Formula & Space group & Case & Functional & Remark & Result \\
\hline
HfPd2P2 & P-3m1, trigonal & - & DFT-PBEsol & - & density of states within about 0.2 eV of the Fermi level 0.610 states/eV per atom; shear modulus (Hill average) 56.85 GPa; Young's modulus (Hill average) 153.1 GPa; elastic constant C11 234.9 GPa; elastic constant C12 119.1 GPa; elastic constant C13 143.3 GPa \\
1T-VS2 & P-3m1 & +3.38% shear strain between [11-20] and [0001] & r2SCAN+D3(BJ) & - & density of states within about 0.2 eV of the Fermi level 0.328 states/eV per atom; mean Fermi velocity 1.520 10⁵ m/s; spin polarisation near the Fermi level 68.05 %; largest spin moment on one atom 1.088 μB; energy relative to the unstrained cell 1.204 meV/atom; shear stress 0.651 GPa \\
V2CGe & P6_3/mmc, hexagonal & +3.38% shear strain between [1-100] and [11-20] & WC & - & density of states within about 0.2 eV of the Fermi level 0.636 states/eV per atom \\
WGe2 & I4/mmm, tetragonal & +1.5% uniaxial strain along [100], other dimensions held & DFT-PBEsol & - & density of states within about 0.2 eV of the Fermi level 0.285 states/eV per atom; mean Fermi velocity 4.507 10⁵ m/s; energy relative to the unstrained cell 3.495 meV/atom; uniaxial stress, positive in tension 4.939 GPa \\
V2GaC & P63/mmc & +1.5% biaxial strain in the (0001) plane & DFT-HSE06 & - & density of states within about 0.2 eV of the Fermi level 0.423 states/eV per atom; energy relative to the unstrained cell 6.404 meV/atom; mean in-plane stress, positive in tension 5.356 GPa \\
Mg2Pb3 & R-3m, rhombohedral & +3.6% shear strain between [0001] and [11-20] & DFT-HSE06 & doubtful & density of states within about 0.2 eV of the Fermi level 0.405 states/eV per atom \\
Nd2Ni2GeSi & P-6m2, hexagonal & - & DFT-r2SCAN & - & density of states within about 0.2 eV of the Fermi level 0.986 states/eV per atom; spin polarisation near the Fermi level -14.88 %; largest spin moment on one atom 3.132 μB \\
TiW3 & Cmcm, orthorhombic & - & LAK & - & density of states within about 0.2 eV of the Fermi level 0.830 states/eV per atom \\
L12 TiPd3 & - & +0.75% biaxial strain in the (111) plane & AM05 & doubtful: the average over energy may be far from the value at the Fermi level itself, and can even change the other way & density of states within about 0.2 eV of the Fermi level 0.625 states/eV per atom \\
InB4As2P3 & R3m, rhombohedral & - & DFT (LDA) & - & density of states within about 0.2 eV of the Fermi level 0.175 states/eV per atom \\
VFe3 & Pm-3m, cubic & - & DFT (LDA) & doubtful & density of states within about 0.2 eV of the Fermi level 1.292 states/eV per atom; mean Fermi velocity 2.820 10⁵ m/s; spin polarisation near the Fermi level -23.48 %; largest spin moment on one atom 1.467 μB \\
NbNi2Cu & I4/mmm, tetragonal & - & LAK & - & density of states within about 0.2 eV of the Fermi level 0.872 states/eV per atom; mean Fermi velocity 1.706 10⁵ m/s \\
Sc6Ga2O & Fm-3m, cubic & on the lattice of Sc6Al2O & DFT-PBEsol & - & density of states within about 0.2 eV of the Fermi level 0.994 states/eV per atom \\
Ti3Ru2Cu & P4/mmm, tetragonal & - & HSE12 & - & density of states within about 0.2 eV of the Fermi level 0.434 states/eV per atom \\
La3YO & Pm-3m, cubic & - & DFT-PBEsol & doubtful & density of states within about 0.2 eV of the Fermi level 0.840 states/eV per atom \\
HfZrTi2Si4 & Pm, monoclinic & - & DFT-PBEsol & - & density of states within about 0.2 eV of the Fermi level 0.278 states/eV per atom; shear modulus (Hill average) 103.1 GPa; Young's modulus (Hill average) 253.2 GPa; Poisson's ratio (Hill average) 0.228; longitudinal speed of sound in a polycrystal 6.820 km/s; transverse speed of sound in a polycrystal 4.047 km/s \\
hexagonal WC & P-6m2, hexagonal & -1.5% biaxial strain in the (11-20) plane & DFT-HSE06 & - & density of states within about 0.2 eV of the Fermi level 0.095 states/eV per atom; energy relative to the unstrained cell 14.99 meV/atom; mean in-plane stress, positive in tension -16.06 GPa \\
SnPbGe4 & Imm2, orthorhombic & +2.25% shear strain between [010] and [100] & DFT (LDA) & - & density of states within about 0.2 eV of the Fermi level 0.157 states/eV per atom; energy relative to the unstrained cell 0.820 meV/atom; shear stress 0.431 GPa \\
SnGeSi & C2/m, monoclinic & -1.6% biaxial strain in the (100) plane & DFT (LDA) & - & density of states within about 0.2 eV of the Fermi level 0.025 states/eV per atom; energy relative to the unstrained cell 6.062 meV/atom; mean in-plane stress, positive in tension -2.521 GPa \\
Au3CuAg2 & C2/m, monoclinic & +3% uniaxial strain along [010], other dimensions held & DFT-PBEsol & - & density of states within about 0.2 eV of the Fermi level 0.274 states/eV per atom; energy relative to the unstrained cell 7.480 meV/atom; uniaxial stress, positive in tension 4.793 GPa \\
Cu3Sn & Pm-3m, cubic & - & optB88-vdW & - & density of states within about 0.2 eV of the Fermi level 0.315 states/eV per atom; mean Fermi velocity 10.47 10⁵ m/s \\
Ta5W & Cmmm, orthorhombic & - & DFT-PBEsol & - & density of states within about 0.2 eV of the Fermi level 1.102 states/eV per atom \\
Ti2CuAl & Pmmm, orthorhombic & - & DFT-r2SCAN & - & density of states within about 0.2 eV of the Fermi level 0.862 states/eV per atom; mean Fermi velocity 3.324 10⁵ m/s; Drude plasma energy (mean over directions) 4.720 eV; resistivity times mean free path, ρλ (mean over directions) 9.213 10⁻¹⁶ Ω m² \\
Al2BiSe & R-3m, rhombohedral & - & DFT-PBEsol & - & density of states within about 0.2 eV of the Fermi level 0.343 states/eV per atom; shear modulus (Hill average) 24.36 GPa; Young's modulus (Hill average) 64.76 GPa; elastic constant C11 95.65 GPa; elastic constant C12 45.34 GPa; elastic constant C13 50.92 GPa \\
Ta2CoNi3 & R-3m, rhombohedral & - & vdW-DF-C09 & - & density of states within about 0.2 eV of the Fermi level 1.236 states/eV per atom \\
Zr2N2Te & P6_3/mmc, hexagonal & +2% biaxial strain in the (0001) plane, other dimensions held & DFT-r2SCAN & - & density of states within about 0.2 eV of the Fermi level 0.087 states/eV per atom; energy relative to the unstrained cell 13.73 meV/atom; mean in-plane stress, positive in tension 6.210 GPa \\
rock salt NbC & - & +2% biaxial strain in the (110) plane & DFT (LDA) & - & density of states within about 0.2 eV of the Fermi level 0.376 states/eV per atom; mean Fermi velocity 7.794 10⁵ m/s; Drude plasma energy (mean over directions) 7.287 eV; resistivity times mean free path, ρλ (mean over directions) 7.354 10⁻¹⁶ Ω m²; mean in-plane stress, positive in tension 12.21 GPa \\
Ti3Zn2Al & P4/mmm & - & vdW-DF3-opt2 & - & density of states within about 0.2 eV of the Fermi level 0.982 states/eV per atom \\
Rh2ZnIn & P4/mmm, tetragonal & -2% biaxial strain in the (110) plane & DFT-PBEsol & - & density of states within about 0.2 eV of the Fermi level 0.312 states/eV per atom; mean Fermi velocity 6.218 10⁵ m/s; energy relative to the unstrained cell 13.62 meV/atom; mean in-plane stress, positive in tension -7.806 GPa \\
TiRuCu & I4mm, tetragonal & - & DFT-r2SCAN & - & density of states within about 0.2 eV of the Fermi level 0.838 states/eV per atom; mean Fermi velocity 2.560 10⁵ m/s; Drude plasma energy (mean over directions) 3.906 eV; Drude plasma energy (in the basal plane) 3.250 eV; Drude plasma energy (along c) 4.965 eV; resistivity times mean free path, ρλ (mean over directions) 10.57 10⁻¹⁶ Ω m² \\
SrNiAlGe2 & I4mm, tetragonal & - & BLYP & - & density of states within about 0.2 eV of the Fermi level 0.435 states/eV per atom \\
LaSc2AlN4 & Pmmm, orthorhombic & on the lattice of YSc2AlN4 & WC & - & density of states within about 0.2 eV of the Fermi level 0.165 states/eV per atom \\